First-principles data

PBE predicts that the (010) face of ordered Hf0.5Zr0.5O2 (space group P21/m, monoclinic) (3.6 Å slab) has a specific surface energy of 0.8 J/m^2.
r2SCAN gives the (010) face of Al5Mg (space group C2/m, monoclinic) (5.8 Å slab) a specific surface energy of 0.9 J/m^2.